Calculated properties

[DFT (r2SCAN)] NaUO2Cl2 in Amm2: density = 4.25 g/cm³, energy above competing phases = 30 meV/atom, cohesive energy = 5.20 eV/atom
[DFT (r2SCAN)] monoclinic NaB₂F₇ in Pc: density = 2.12 g/cm³, cohesive energy = 5.06 eV/atom
[r2SCAN+rVV10] DyOCl in R-3m: density = 6.22 g/cm³, energy above competing phases = 12 meV/atom
[r2SCAN+U] dwornikite (NiSO₄·H₂O): density = 3.34 g/cm³, energy above competing phases = -41 meV/atom [measured: density 3.357 g/cm³ (monoclinic, 293 K, X-ray density, powder X-ray diffraction)]
[DFT (r2SCAN)] orthorhombic Co₂GaAl₄ in Cmcm: density = 5.19 g/cm³, energy above competing phases = 8 meV/atom, cohesive energy = 4.18 eV/atom, states at Fermi level = 0.12 per eV per atom
[r2SCAN+U] monoclinic Cr₂O₂F₃ in C2/c: density = 4.46 g/cm³, energy above competing phases = 32 meV/atom, states at Fermi level = 0.25 per eV per atom
[DFT (r2SCAN)] tetragonal Sr₂CoO₃Cl in P4/nmm: density = 4.82 g/cm³, energy above competing phases = 7 meV/atom, cohesive energy = 5.01 eV/atom
[r2SCAN+D4] triclinic P₂O₂F₄ in P1̄: density = 2.32 g/cm³, energy above competing phases = 41 meV/atom
[DFT (r2SCAN)] Ti2Ni in Cmmm: density = 5.99 g/cm³, energy above competing phases = 39 meV/atom, cohesive energy = 4.92 eV/atom, states at Fermi level = 0.93 per eV per atom
[DFT (r2SCAN)] α-chromium, no spin: density = 7.63 g/cm³, cohesive energy = 3.23 eV/atom, states at Fermi level = 0.59 per eV per atom [measured: Cr (Im-3m): cohesive energy 4.11 eV per atom (sublimation energy); Cr (cubic, Im-3m): density 7.15 g/cm³ (298 K)]
[r2SCAN+U] cubic barium nickelate in Pm3̄m: density = 6.50 g/cm³, energy above competing phases = 225 meV/atom, states at Fermi level = 0.55 per eV per atom
[r2SCAN+rVV10] triclinic B₇O₉F₃ in P1: density = 2.10 g/cm³, energy above competing phases = 31 meV/atom, cohesive energy = 6.45 eV/atom
[DFT (PBE)] trigonal ordered Ba₀.₂₅Ca₀.₇₅Se in P3̄m1: density = 4.14 g/cm³, energy above competing phases = 35 meV/atom, cohesive energy = 4.27 eV/atom
[DFT (r2SCAN)] cubic Mn₃Ni₂Si in Fd3̄m: density = 6.77 g/cm³, energy above competing phases = -46 meV/atom, cohesive energy = 4.35 eV/atom, states at Fermi level = 0.53 per eV per atom
[optB86b-vdW] monoclinic HgSe₆Br₂ in C2/m: density = 5.67 g/cm³, energy above competing phases = 35 meV/atom
[DFT (r2SCAN)] c-hafnium oxide: density = 10.80 g/cm³, energy above competing phases = 81 meV/atom, cohesive energy = 7.74 eV/atom [measured: density 10.43 g/cm³ (cubic); HfO2 (monoclinic, P21/c): cohesive energy 7.6959 eV per atom (0 K)]